DFT results

At the r2SCAN meta-GGA level, H migration in bulk Ir (remark: this method missed its lab check) shows an interstitial H hop barrier of 0.30 eV.